DFT results

Q: What does GGA-PBEsol give for tetragonal CaRu2Sb2 [I4/mmm, no. 139]?
A: The ρ_0λ within the basal plane is 26.23 10⁻¹⁶ Ω m², the product of resistivity and electron mean free path along the c direction is 15.48 10⁻¹⁶ Ω m², the Poisson's ratio (Voigt–Reuss–Hill average) is 0.325, the longitudinal sound speed in the polycrystalline material is 4.548 km s⁻¹, the aggregate shear-wave velocity V_S is 2.317 km s⁻¹ and the Debye characteristic temperature from elastic data is 279.0 K.

Task: estimate the r²SCAN result for tetragonal TaRu3 [I4/mmm, no. 139].
Answer: ρ_0λ within the basal plane 5.947 10⁻¹⁶ Ω m² and product of resistivity and electron mean free path along the c direction 5.750 10⁻¹⁶ Ω m²

Task: estimate the GGA-PBEsol result for HfTaAg [P4/nmm].
Answer: ρ_0λ within the basal plane 8.082 10⁻¹⁶ Ω m², product of resistivity and electron mean free path along the c direction 17.32 10⁻¹⁶ Ω m², Poisson's ratio (Voigt–Reuss–Hill average) 0.319, longitudinal sound speed in the polycrystalline material 4.082 km s⁻¹, aggregate shear-wave velocity V_S 2.104 km s⁻¹ and Debye characteristic temperature from elastic data 265.9 K

Q: What does r²SCAN give for tetragonal HfTa2Mo [P4/mmm, no. 123] (at the lattice parameters of TiTa2Mo)?
A: The ρ_0λ within the basal plane is 4.893 10⁻¹⁶ Ω m² and the product of resistivity and electron mean free path along the c direction is 8.327 10⁻¹⁶ Ω m².

Q: What does r²SCAN give for YHfZr2 [P4/mmm]?
A: The ρ_0λ within the basal plane is 7.515 10⁻¹⁶ Ω m² and the product of resistivity and electron mean free path along the c direction is 8.431 10⁻¹⁶ Ω m².

Q: What does GGA-PBEsol give for tetragonal Sr2NiAuN [P4/mmm, no. 123]?
A: The ρ_0λ within the basal plane is 29.14 10⁻¹⁶ Ω m², the product of resistivity and electron mean free path along the c direction is 9.286 10⁻¹⁶ Ω m², the Poisson's ratio (Voigt–Reuss–Hill average) is 0.281, the longitudinal sound speed in the polycrystalline material is 4.125 km s⁻¹, the aggregate shear-wave velocity V_S is 2.278 km s⁻¹ and the Debye characteristic temperature from elastic data is 277.7 K.

Task: estimate the r²SCAN result for WTiSi2 [P4mm].
Answer: ρ_0λ within the basal plane 8.975 10⁻¹⁶ Ω m² and product of resistivity and electron mean free path along the c direction 19.94 10⁻¹⁶ Ω m²

Task: estimate the GGA-PBEsol result for tetragonal ScNbIn [I4mm, no. 107].
Answer: ρ_0λ within the basal plane 10.40 10⁻¹⁶ Ω m² and product of resistivity and electron mean free path along the c direction 36.17 10⁻¹⁶ Ω m²

Q: What does r²SCAN give for Zr2ZnIn [I4/mmm]?
A: The ρ_0λ within the basal plane is 10.34 10⁻¹⁶ Ω m² and the product of resistivity and electron mean free path along the c direction is 25.45 10⁻¹⁶ Ω m².

Task: estimate the GGA-PBEsol result for tetragonal CaRuIrSi2 [I-4m2, no. 119].
Answer: ρ_0λ within the basal plane 16.74 10⁻¹⁶ Ω m², product of resistivity and electron mean free path along the c direction 10.84 10⁻¹⁶ Ω m², Poisson's ratio (Voigt–Reuss–Hill average) 0.259, longitudinal sound speed in the polycrystalline material 5.660 km s⁻¹, aggregate shear-wave velocity V_S 3.230 km s⁻¹ and Debye characteristic temperature from elastic data 419.5 K

Q: What does r²SCAN give for Pt2CuSi [P4/mmm]?
A: The ρ_0λ within the basal plane is 11.52 10⁻¹⁶ Ω m² and the product of resistivity and electron mean free path along the c direction is 10.62 10⁻¹⁶ Ω m².

Task: estimate the r²SCAN result for rhombohedral Sn2AsSe [R-3m, no. 166].
Answer: ρ_0λ within the basal plane 10.93 10⁻¹⁶ Ω m² and product of resistivity and electron mean free path along the c direction 13.19 10⁻¹⁶ Ω m²